Compound & Space group & Case & Theory & Remark & Result \\
\hline
BaSnZnSb$_{2}$ & #36 & at 1 GPa & r²SCAN & - & longest distance from Sn to its first shell of neighbours 2.986 Å; change in volume -2.746 % \\
Cs3RbS2 & P-4m2 & at 0.5 GPa & r²SCAN & - & calculated band gap 2.30 eV \\
ScSbSe$_{3}$ & #11 & - & HSE & - & electron effective mass 0.57 electron masses \\
BaNiSn$_{2}$Ge & #107 & - & MACE-MPA-0 (machine-learned potential) & without LO-TO splitting & highest zone-center phonon 209 cm⁻¹ \\